Simulation summary

formula	space group	system	functional	remark	work function φ [eV]
P2 Pd8 Sb1	C2/m	(100) face, 3.5 Å thin film	HSEsol	doubtful: the k-mesh, or the interpolation on it, may be too coarse	4.84